DFT results

| Formula | Space group | Theory | Heat of formation [eV atom⁻¹] |
|---|---|---|---|
| KZnP | P-6m2, no. 187 | DFT-PBEsol | -0.44 |
| Cd3Sn2Se2Te3 | C2/m, no. 12 | DFT (LDA) | -0.31 |
| Cs3MnCl5 | I4/mcm | PET-OMat-S (machine-learned potential) | -1.91 |
| SnV3S5Te3 | P3m1, no. 156 | rev-vdW-DF2 | -0.58 |